Computed values

formula  case  method  remark  stable charge state across the a-In<sub>2</sub>O<sub>3</sub> band gap [e]
O vacancy with 2 added F atoms near the amorphous HfO<sub>2</sub>/amorphous In<sub>2</sub>O<sub>3</sub> interface  d<sub>int</sub> = 1.3 Å (in a-In<sub>2</sub>O<sub>3</sub>, from interface #1)  r2SCAN  one site in one model; shallow levels aren't counted  0.00